When ordered CuAl$_{0.5}$Ga$_{0.5}$O$_2$ (P$\bar{3}$m1) is calculated with PBE (remark: doubtful), the direction-averaged hole mass m$_h$ (harmonic mean) is 1.608 m_e.
When intermetallic PdPt (Fd$\bar{3}$m) is calculated with LAK (remark: doubtful), the density of states within about 0.4 eV of the Fermi energy is 1.444 states/eV per atom.
When ordered Cd$_{0.2}$Zn$_{0.8}$S$_{0.2}$Te$_{0.8}$ (Imm2) is calculated with PBEsol, the volume per atom is 28 Å³/atom.
We ran rev-vdW-DF2 on tungsten platinum selenide (WPtSe$_4$) (P$\bar{3}$m1) and found that its volume per atom is 21 Å³/atom.
In experiments on NaNbO3 (Pbcm), the bulk modulus is 157.5 GPa (298 K). We ran PBEsol on NaNbO3 (Amm2) and found that its bulk modulus K is 155 GPa.
When ordered Cd$_{0.4}$Zn$_{0.6}$Se$_{0.6}$Te$_{0.4}$ (R3m) is calculated with PBEsol, the enthalpy of formation is -0.5 eV per atom.
We ran PBE on CsCl-type PdAl ((110) plane strained biaxially by +0.5%) and found that its volume per atom is 15 Å³/atom.
We ran PBEsol on barium scandium oxide (Ba$_3$Sc$_2$O$_6$) (I4/mmm) and found that its enthalpy of formation is -3.1 eV per atom.
We ran PBEsol on bismuth ruthenium iron oxide (Bi$_2$RuFeO$_6$) (R3) ((0001) plane strained biaxially by -1%) (remark: doubtful: the average over energy may be far from the value at the Fermi level itself, and can even change the other way) and found that its density of states within about 0.2 eV of the Fermi energy is 0.675 states/eV per atom.
When Ta2NbW2C5 (R-3m) (+1.5% biaxial strain in the (0001) plane) is calculated with PBEsol, the ΔE vs. the undeformed cell is 9.216 meV/atom and the mean in-plane stress σ$_∥$ (positive = tensile) is 9.165 GPa.
When cobalt nickel silicide (CoNiSi$_4$) (C2/m) is calculated with LDA, the density of states within about 0.4 eV of the Fermi energy is 0.203 states/eV per atom.
When ordered Ga$_{0.5}$Al$_{0.5}$P (P3m1) is calculated with revPBE, the bulk modulus K is 77 GPa.
We ran MACE-MPA-0 (machine-learned potential) on calcium zirconium phosphide (CaZrP$_2$) (R$\bar{3}$m) and found that its minimum optical phonon frequency ω$_{min}$ at the Γ point (imaginary modes negative) is 135.1 cm-1.
When TiSiC2 (P3m1) (+1% biaxial strain in the (0001) plane) is calculated with PBE0, the theoretical E$_g$^dir is 2.360 eV.
We ran LDA on CuS (copper(II) sulfide) (P4$_2$/mmc) (under 5 GPa) and found that its density of states within about 0.2 eV of the Fermi energy is 0.345 states/eV per atom and its average Fermi velocity is 6.924 10⁵ m/s.
We ran PBE on a sheet of Cd$_2$PI (at the lattice parameters of Cd$_2$AsI) (remark: doubtful) and found that its EA is 3.9 eV.
As measured, Ir (Fm-3m) has a density of 22.65 g/cm³ (ccp, 293 K) and a = 3.84 Å. When fcc iridium is calculated with PBEsol, the density ρ is 22.67 g/cm3, the ⟨d$_{NN}$⟩ is 2.710 Å, the a-axis lattice constant is 3.833 Å and the mean Ir-site bond distance (CN = 12) is 2.710 Å.
In experiments on ZnSe (F-43m), the band gap is 2.67 eV (300 K, direct). We ran PBEsol+D3(BJ) on ZnSe (P63/mmc) and found that its theoretical VBM–CBM gap is 0.0 eV.
We ran PBEsol on MgLaTiO4 (I4mm) and found that its magnetic moment per atom is 0.1 Bohr magnetons per atom.
When lead tin oxide (PbSn$_3$O$_8$) (Cmmm) is calculated with MACE-MPA-0 (machine-learned potential), the Hill shear modulus is 75.71 GPa and the Young's modulus (Voigt–Reuss–Hill average) is 196.1 GPa.
When platinum cobalt nickel silicide (Pt$_6$CoNiSi$_8$) (Cm) ((001) plane strained biaxially by +2%) is calculated with PBE, the theoretical VBM–CBM gap is 0.0 eV.
When intermetallic NiCu$_2$Zn (P4/mmm) (under 1.5 GPa) is calculated with PBE, the density of states within about 0.2 eV of the Fermi energy is 0.277 states/eV per atom and the average Fermi velocity is 6.379 10⁵ m/s.
We ran rev-vdW-DF2 on ZrSiC$_2$ (P6$_3$mc) and found that its volume per atom is 13 Å³/atom.
When unstrained FePt3 (isoferroplatinum, Pm-3m) is measured, the density is 18.42 g/cm³ (calculated from X-ray cell). We ran PBEsol on intermetallic FePt$_3$ (P4/mmm) (+1.6% uniaxial strain parallel to [001]) and found that its a-axis lattice constant is 3.844 Å, its unit-cell edge length c is 3.886 Å, its density ρ is 18.54 g/cm3, its ⟨d$_{NN}$⟩ is 2.718 Å, its shortest bond length from Pt to its first coordination sphere is 2.718 Å and its largest Pt–ligand distance in the first coordination shell is 2.733 Å.
When In$_2$AlP$_2$As (Cm) (+1% uniaxial strain parallel to [010]) is calculated with PBEsol (remark: without LO-TO splitting), the highest phonon wavenumber at q = 0 (without LO–TO splitting) is 412 cm-1.
We ran GW (G0W0 from PBE) on ordered In$_{0.25}$Ga$_{0.5}$Al$_{0.25}$P (Pm) (ε$_{biax}$ = +1.5% in the (010) plane, all other strains zero) and found that its theoretical VBM–CBM gap is 1.6 eV.
We ran PET-OMat-S+D3(BJ) (machine-learned potential) on HfSSe (P2/m) (+1% uniaxial strain parallel to [001]) and found that its ΔE vs. the undeformed cell is 0.863 meV/atom and its longitudinal stress in uniaxial tension (+) or compression (−) is 1.214 GPa.
We ran MACE-MPA-0 (machine-learned potential) on Zr2S3Se (P3m1) (remark: doubtful: it includes the strain energy of another functional's geometry) and found that its enthalpy of formation is -1.5 eV per atom.
When MnI2 (P-3m1) is calculated with r²SCAN (remark: not the ground state), the magnetic moment per atom is 1.7 Bohr magnetons per atom.
We ran PBEsol on intermetallic TiCoNi$_2$Al$_2$ (Amm2) and found that its enthalpy of formation is -0.6 eV per atom.
We ran HSE06@PBE on MoSSe (P-6m2) (-0.8% biaxial strain in the (0001) plane) and found that its theoretical E$_g$^dir is 1.592 eV.
When barium titanium oxide (Ba$_3$Ti$_3$O$_8$) (C2/m) is calculated with r²SCAN, the magnetic moment per atom is 0.1 Bohr magnetons per atom.